{"formula": "diamond (C)", "case": "biaxial ε_∥ = -1.5%, (110) plane", "measured": "unstrained C (diamond, Fd-3m): electronic permittivity 5.7 (from n squared), refractive index 2.42 (visible light)", "xc": "LDA", "mean electronic relative permittivity": 5.758, "long-wavelength refractive index (mean over directions)": 2.400}
{"formula": "BMgN2Na", "sg": "I-4m2", "xc": "AM05", "mean electronic relative permittivity": 3.018, "long-wavelength refractive index (mean over directions)": 1.737, "birefringence (extraordinary less ordinary index)": 0.237}